According to TM, Sn2GePb5 in R3m (remark: doubtful: it includes the strain energy of another functional's geometry) has a formation energy per atom of 0.35 eV/atom.
At the r²SCAN level, YBO2S in Cmc21 shows a formation energy per atom of -2.79 eV/atom.
According to r2SCAN+rVV10, the mercury phosphide HgP2 in P-3m1 has a formation energy per atom of 0.04 eV/atom.
At the HSE06 level, Ag3Cl2At in Imm2 (remark: doubtful: it includes the strain energy of another functional's geometry) shows a formation energy per atom of -0.58 eV/atom.